monoclinic HfO<sub>2</sub>, space group P21/c, doped with terbium (18.8% of cation sites) and containing 4.69% compensating oxygen vacancies, relaxed lattice parameters and positions (zero stress), one Hf<sub>26</sub>Tb<sub>6</sub>O<sub>61</sub> SQS, no configurational averaging
functional: DFT-r2SCAN
one third of the trace of the static dielectric tensor at fixed strain: 17.3
lowest principal low-frequency permittivity at constant strain, electronic plus ionic: 15.3
intermediate principal low-frequency dielectric constant at constant strain, ionic plus electronic: 17.8
largest principal static dielectric constant at fixed strain: 18.8

perovskite-type CaTiO<sub>3</sub> in which lead replaces 1 of the calcium atoms in 8 formula units, no residual stress, S.G. Pm, a ≤ b ≤ c in the pseudocubic frame, single domain at 0 K under constant strain
functional: DFT (LDA)
remark: the same calculation in r2SCAN+rVV10 missed its lab check; the perovskite cell's tilts and polarity may come from its cation order; the cell is polar, so this may be a frozen ferroelectric's response; r2SCAN+rVV10 overestimates undoped CaTiO3's permittivity
average total (electronic + ionic) dielectric constant: 225
ε<sub>s</sub> along a: 213
b-axis static k value: 302
c-axis static κ: 159

t-HfO<sub>2</sub>:Nd (P42/nmc) with 6.25% Nd on the cation sublattice and 1.56% charge-compensating V_O on the O sublattice, epitaxially strained to the (001) plane of the polar phase at 0% biaxial strain, in its own lowest-energy orientation, single Hf<sub>30</sub>Nd<sub>2</sub>O<sub>63</sub> SQS
functional: r2SCAN+rVV10
remark: this method missed its lab check; the tetragonal cell is distorted, and is tetragonal only on average
one third of the trace of the static dielectric tensor at fixed strain: 29.3
static permittivity normal to the film at fixed strain, with its fourfold axis in the film's plane: 29.1
lowest principal low-frequency permittivity at constant strain, electronic plus ionic: 24.4
intermediate principal low-frequency dielectric constant at constant strain, ionic plus electronic: 28.7
largest principal static dielectric constant at fixed strain: 34.8

(Sr, Nb)-codoped t-HfO<sub>2</sub> (P42/nmc) with dopants on 3.12% and 6.25% of cation sites, respectively, relaxed lattice parameters and positions (zero stress), one Hf<sub>29</sub>Nb<sub>2</sub>SrO<sub>64</sub> SQS, no configurational averaging
functional: DFT-r2SCAN
remark: the same calculation in r2SCAN+rVV10 missed its lab check; the tetragonal cell is distorted, and is tetragonal only on average
one third of the trace of the static dielectric tensor at fixed strain: 30.2
lowest principal low-frequency permittivity at constant strain, electronic plus ionic: 22.6
intermediate principal low-frequency dielectric constant at constant strain, ionic plus electronic: 32.5
largest principal static dielectric constant at fixed strain: 35.5